{"compound": "Ag₁₆BiGa₇Al₈Se₃₂", "space_group": "I4̄", "system": "wavelength: 800, thickness: 1000, diameter: 30, bias: 2, gap: own, bands: semilocal", "method": "HSEsol, with r²SCAN's spin-orbit correction", "computed absorber energy bandgap (E_g) in the photodiode [eV]": 1.38}